The (11-20) surface of In2Ga3As5 in R3m (6.3 Å film) was studied in SevenNet-l3i5 (machine-learned potential), where its surface energy σ equals 0.48 J/m^2.